Simulation summary

HSE06 run on MnSb2H4F16 (space group P-1) finished: calculated least direct gap = 4.76 eV, calculated band gap with spin-orbit coupling = 4.72 eV
HSE06 run on Np3(SH)S5 (space group Cmc21, orthorhombic) finished: calculated least direct gap = 0.29 eV
HSE06 run on Rb2SrCdP2 (space group Pmc21) finished: calculated least direct gap = 1.26 eV, calculated band gap with spin-orbit coupling = 1.24 eV
HSE06 run on VMo2S4 (space group C2/c, monoclinic) finished: calculated least direct gap = 1.12 eV
HSE06 run on MgV4O8 (space group Pm) finished: calculated least direct gap = 1.72 eV
HSE06 run on KAg2PSe4 (space group I-42m, tetragonal) finished: calculated least direct gap = 1.61 eV, calculated band gap with spin-orbit coupling = 1.22 eV
HSE06 run on BaCmCl5 (space group C2/c, monoclinic) finished: calculated least direct gap = 5.41 eV, calculated band gap with spin-orbit coupling = 5.16 eV
HSE06 run on AgAlSnS4 (space group I-4, tetragonal) finished: calculated least direct gap = 2.86 eV, calculated band gap with spin-orbit coupling = 2.74 eV, calculated least direct gap with spin-orbit coupling = 2.85 eV
HSE06 run on RhRuF6 (space group R-3, rhombohedral) finished: calculated least direct gap = 2.65 eV
GW (G0W0@r2SCAN) run on InTiF5 (space group Immm) finished: calculated least direct gap = 4.87 eV, quasiparticle weight at valence top = 0.79, quasiparticle weight at conduction bottom = 0.70, calculated band gap with spin-orbit coupling = 4.37 eV, calculated least direct gap with spin-orbit coupling = 4.87 eV
HSE06 run on C17H14O6 (space group P-1) finished: calculated least direct gap = 3.05 eV, calculated band gap with spin-orbit coupling = 3.05 eV
HSE06 run on BiSc2IrO8 (space group Cmmm, orthorhombic) finished: calculated least direct gap = 2.14 eV